Computed values

When Pt3Pd (I4/mmm) is calculated with RPA@PBEsol (remark: doubtful: it includes the strain energy of another functional's geometry), the formation enthalpy is 0.0 eV/atom.
We ran rVV10 on ZrTa3Si4Te4 (I4mm) (+1.2% biaxial strain in the (001) plane) (remark: without LO-TO splitting) and found that its top zone-centre optical mode is 378 1/cm.
We ran r2SCAN on LaFeSi2 (C2/m) and found that its V/N is 18 Å³ per atom.
When Sr2Au3Ge (strontium gold germanide) (R-3m, No. 166) is calculated with r2SCAN, the a-axis length is 5.844 Å, the lattice parameter c is 13.80 Å, the crystallographic density D_x is 10.23 g/cm³, the average nearest-neighbor distance is 3.006 Å, the d_min(Au–first shell) is 2.853 Å and the largest Au–ligand distance in the first coordination shell is 3.406 Å.